Computed values

Q: What does r²SCAN give for a (110) slab of HfPd₅In₄ (space group P4/mmm) (7.0 Å thick film)?
A: The theoretical band gap is 0.00 eV.

Q: What does r²SCAN give for a (001) slab of PdAu₆In₂ (space group C2/m) (8.0 Å thick film)?
A: The theoretical band gap is 0.00 eV.

Q: What does PBEsol give for the (100) surface of HfTa2N (space group P4/nmm) (6.5 Å film)?
A: The theoretical band gap is 0.00 eV.

Task: estimate the LDA result for ScCuIn (space group P6̄2m).
Answer: theoretical band gap 0.00 eV

Task: estimate the HSE06 result for Ba3Sr5Bi8O20 (space group Pm).
Answer: theoretical band gap 3.29 eV

Q: What does sX-LDA give for GaAl₂B₂N₅ (space group Imm2)?
A: The theoretical band gap is 3.71 eV.

Task: estimate the HSE06 result for a (100) slab of ZrTaSi (space group P4/nmm) (7.6 Å thick film).
Answer: theoretical band gap 0.00 eV

Q: What does PBEsol give for the (11-20) surface of RbIrTe2 (space group R-3m) (8.2 Å film)?
A: The theoretical band gap is 0.24 eV.

Task: estimate the vdW-DF2 result for HgPtCl₆ (space group C2/m).
Answer: theoretical band gap 1.19 eV

Q: What does HSE06 give for a (110) slab of Ir₃Rh₂ (space group I4/mmm) (3.8 Å thick film)?
A: The theoretical band gap is 0.00 eV.

Task: estimate the r²SCAN result for a (110) slab of Sc₄PS₄ (space group I4/m) (5.8 Å thick film).
Answer: theoretical band gap 0.00 eV

Task: estimate the HSE06 result for CoV (space group Pm3̄m).
Answer: theoretical band gap 0.00 eV